crystal; symmetry; method; result; lab value
orthorhombic hafnium disulphide; #62; r²SCAN; optical dielectric constant 8.23; HfS2 (CdI2 type, P-3m1): electronic permittivity = 6.2 (in the basal plane, 298 K, infrared reflectance)
monoclinic Ba[BO(OH)2]2; #12; r²SCAN; "optical dielectric constant 2.47; minimum optical phonon frequency at q = 0 81 1/cm; highest zone-centre phonon wavenumber with the longitudinal-optical (LO) correction 2941 1/cm"; -
rhombohedral TiMoRu2As2; #160; r²SCAN; "optical dielectric constant 24.86; wavenumber of the softest optical phonon 114 1/cm; highest zone-centre phonon wavenumber with the longitudinal-optical (LO) correction 328 1/cm; maximum refractive index n over all polarization directions 5.06; average Born effective charge of Ru -7.49 e"; -
orthorhombic NaAl5Ti2O12; #55; r²SCAN; "optical dielectric constant 3.61; wavenumber of the softest optical phonon 83 1/cm; highest zone-centre phonon wavenumber with the longitudinal-optical (LO) correction 922 1/cm; maximum refractive index n over all polarization directions 2.02; maximum principal value of the titanium Born effective charge tensor 6.63 e"; -